[r²SCAN] Ca₂Cu₃Mn₂Se₈Zn in Cm, No. 8: magnetization M = 0.00 Bohr magnetons per atom
[r2SCAN+rVV10] Mn₂Te₅Y₂ in Cm, No. 8: calculated band-gap energy = 1.02 eV